HSE06 gives Cl6CrLiSn (P-31c, no. 163) a computed least direct gap of 2.37 eV and a computed band gap with spin-orbit coupling of 2.34 eV.
r²SCAN predicts that Y2Zn3Sn (Pmm2) has a wavelength (dip in reflectance) of 460 nm and a reflectance (dip in reflectance) of 42 %.
r2SCAN+rVV10 predicts that Br5CK2OOs (Pnma, no. 62) has an energy above hull of 0.0 meV/atom, a cohesive energy of 3.95 eV/atom, a density of 4.31 g/cm³ and a formation energy with spin-orbit coupling of -1.109 eV/atom.
r2SCAN+rVV10 predicts that Nb3SeI6Br (P3m1) has a mean Bader charge (Nb) of 1.33 e, a mean Bader charge (Se) of -0.76 e, a mean Bader charge (I) of -0.43 e and a mean Bader charge (Br) of -0.63 e.
r²SCAN gives K3VMo3O13·2H2O (C2/m) an electrons per atom (filled shells, O 2p) of 4.8, a band centre from the valence band top (filled shells, O 2p) of -2.14 eV, an electrons per atom (filled shells, H 1s) of 0.3 and a band centre from the valence band top (filled shells, H 1s) of -6.28 eV.
r²SCAN predicts that Mg3PdRh2 (P4/mmm, no. 123) has a mean Bader charge (Mg) of 1.58 e, a mean Bader charge (Rh) of -1.67 e and a mean Bader charge (Pd) of -1.41 e.
r2SCAN+rVV10 predicts that C11H10CuN4O5 (P-1) has a net moment of 0.0 μB/atom.
r²SCAN predicts that InRu4Sc5 (P4/mmm, no. 123) has a field gradient Vzz (In) of -4.67 ×10²¹ V/m², a field gradient's asymmetry (In) of 0.00, a quadrupole coupling size (In) of 87.2 MHz and a highest NQR line (In) of 14.5 MHz.
r2SCAN + spin-orbit coupling gives MnPt5Ti4 (Pmmm, no. 47) a magnetic anisotropy constant of 1.94 MJ/m³, a magnetic anisotropy energy of 1.8 meV per magnetic atom and a spin magnetisation of 0.10 T.
r2SCAN+U predicts that CrO5P (Pnma, no. 62) has a hole mass (along b) of 1.7 m_e, a hole mass (along c) of 8.0 m_e and a hole mass (along a) of 44 m_e.
HSE06 gives Cr2Se6Tl3U (C2/m, no. 12) a computed band gap of 0.0 eV.
r2SCAN+U shifted to the HSE06 gap gives CaNi2F6 (P-31m) a refractive index at long wavelengths of 1.49, an electronic permittivity of 2.23, a refractive index at 589 nm of 1.50, a birefringence at long wavelengths of 0.015, a birefringence at 589 nm of 0.015 and a Abbe number of 80.
r2SCAN + spin-orbit coupling gives CuF6Mg (R-3, no. 148) a magnetic anisotropy constant of 0.22 MJ/m³ and a magnetic anisotropy energy of 0.12 meV per magnetic atom.
r²SCAN gives MnNi4Pd (F-43m) a volume of 12 Å³/atom.
r²SCAN predicts that Ba2Au4ZnGa3 (P-4m2) has a states at the Fermi level per eV per atom of its element (Ba 5d) of 0.85, a states at the Fermi level per eV per atom of its element (Au 5d) of 0.11, a states at the Fermi level per eV per atom of its element (Zn 3d) of 0.009, a states at the Fermi level per eV per atom of its element (Ga 4s) of 0.067 and a states at the Fermi level per eV per atom of its element (Ga 4p) of 0.95.
r²SCAN gives BaCa2Mg2 (P4/mbm, no. 127) a mean Bader basin volume (Ba) of 37.1 Å³, a mean Bader basin volume (Ca) of 20.2 Å³ and a mean Bader basin volume (Mg) of 52.5 Å³.
r²SCAN gives Au2Ba8PPd (P2/m, no. 10) a volume of 48 Å³/atom.
r2SCAN + spin-orbit coupling predicts that Br9CaPb2Rb3 (P-3m1, no. 164) has a valence spin splitting of 0.00 meV, a valence spin splitting coefficient α of 0.00 eV Å, a conduction spin splitting of 0.00 meV and a conduction spin splitting coefficient α of 0.00 eV Å.
r²SCAN predicts that CNb3Zn (Cmcm, no. 63) has a shear modulus of 91.4 GPa, a Young's modulus of 238 GPa, a Poisson ratio of 0.30, a density of 7.98 g/cm³, a hydrostatic bulk modulus of 197 GPa and a universal anisotropy index of 1.0.
r²SCAN gives MgSiSr (Pnma, no. 62) a bulk modulus of 46 GPa.
r²SCAN gives Al2CrPd (P4/mmm, no. 123) an electrons per atom (filled shells, Cr 3d) of 5.1, a band centre from the Fermi level (filled shells, Cr 3d) of -2.60 eV, an electrons per atom (filled shells, Pd 4d) of 9.3, a band centre from the Fermi level (filled shells, Pd 4d) of -4.45 eV, an electrons per atom (filled shells, Al 3p) of 2.3 and a band centre from the Fermi level (filled shells, Al 3p) of -4.24 eV.
r²SCAN predicts that Tm2ReB6 (Pbam) has a permittivity at 633 nm (ε1) of 10 and a permittivity at 633 nm (ε2) of 13.
r²SCAN predicts that La2Pd3ScSn4 (P-4m2, no. 115) has a mean interband ε2 from 800 to 2500 nm of 25.
r2SCAN+rVV10 gives TlPuBr5 (C2/c) an energy of formation of -1.4 eV/atom.